According to DD-PBE0 on HSE06 geometries, N_i in monoclinic ZrO2 (charge -2, spin 1/2, about C1 symmetry, nucleus: Zr with 7 O at 2.08 to 2.40 Å and 1 N at 2.12 Å, 2.12 Å from the atom with the most spin) (remark: this charge is never the stable one) has a quadrupole interaction constant eQV_zz/h for zirconium-91 of 31.3 MHz and an atomic spin population (Voronoi partitioning) of -0.018 electrons.